| Formula | Space group | System | Method | Remark | Result |
|---|---|---|---|---|---|
| Nb$_{2}$TaC$_{2}$ | R$\bar{3}$m | - | DFT (r2SCAN) | - | average volume per atom 12.9 Å^3/atom |
| ordered In$_{0.5}$Ga$_{0.5}$P$_{0.5}$As$_{0.5}$ | P222$_{1}$ | - | DFT-PBEsol | - | Voigt–Reuss–Hill shear modulus 36.45 GPa; E$_{VRH}$ 92.71 GPa; Poisson's ratio ν$_{H}$ in the Hill approximation 0.272; empirically predicted hardness H$_{V}$ 5.505 GPa; longitudinal sound velocity v$_{l}$ (polycrystalline) 4.806 km s⁻¹ |
| ordered Mg$_{0.5}$Cd$_{0.25}$Hg$_{0.25}$Te | Pm | - | SevenNet-0 (machine-learned potential) | without LO-TO splitting | highest Γ-point phonon frequency 235 cm⁻¹ |
| Mo$_{3}$HfS$_{6}$Te$_{2}$ | P3m1 | - | r2SCAN+D3(BJ) | - | density of electronic states g(E) within roughly 0.4 eV on either side of the Fermi level 0.176 states/eV per atom |
| Cd$_{3}$BeS$_{2}$Se$_{2}$ | R3m | ε$_{biax}$ = +1% in the (10$\bar{1}$0) plane, all other strains zero | DFT (r2SCAN) | - | strain-induced change in total energy 2.122 meV atom⁻¹; half-trace of the in-plane stress tensor (compression negative) 1.373 GPa |
| ilmenite SnZnO$_{3}$ | - | +3.6% uniaxial strain parallel to [0001] | r2SCAN+rVV10 | - | strain-induced change in total energy 8.280 meV atom⁻¹; uniaxial stress σ (positive in tension) 6.570 GPa |
| PtSnS$_{2}$Se$_{2}$ | P3m1 | - | optB88-vdW | doubtful: it includes the strain energy of another functional's geometry | E$_{form}$ -0.41 eV per atom |
| PtSe | P42/mmc | - | DFT (r2SCAN) | - | average volume per atom 21.7 Å^3/atom |